PBE0 gives the V_Ga–Be_Ga complex in beta-gallium sesquioxide (remark: Be_Ga–v_Ga can rearrange into a lower defect; v_Ga can rearrange into a lower defect) an Eb (Be_Ga′ + V_Ga′ → (Be_Ga-V_Ga)′′, energy cost of separating the pair) of -0.09 eV. HSE predicts that Mg on Hf's site next to Ta on Hf's site in HfO2 (Pca21) (remark: some electrons of Mg_Hf–Ta_Hf(-5) may be the host's own; Mg_Hf–Ta_Hf(-5) may not be converged; some electrons of Ta_Hf(-3) may be the host's own) has an Eb (Mg_Hf′′ + Ta_Hf′′′ → (Mg_Hf-Ta_Hf)′′′′′, energy cost of separating the pair) of -0.65 eV. r²SCAN gives Si on Al's site next to interstitial H in alpha-Al2O3 (R-3c) an Eb (Si_Al^{•} + H_i^{•} → (Si_Al-H_i)^{••}, energy cost of separating the pair) of -0.38 eV, an Eb (Si_Al^{•} + H_i′ → (Si_Al-H_i)^{×}, energy cost of separating the pair) of 0.59 eV and an Eb (Si_Al^{×} + H_i′ → (Si_Al-H_i)′, energy cost of separating the pair) of 1.76 eV. HSE predicts that Si on La's site next to Sr on La's site in hexagonal La2O3 (P-3m1) has an Eb (Si_La^{•} + Sr_La^{×} → (Si_La-Sr_La)^{•}, energy cost of separating the pair) of 0.55 eV, an Eb (Si_La^{•} + Sr_La′ → (Si_La-Sr_La)^{×}, energy cost of separating the pair) of 0.31 eV and an Eb (Si_La′ + Sr_La′ → (Si_La-Sr_La)′′, energy cost of separating the pair) of 0.03 eV.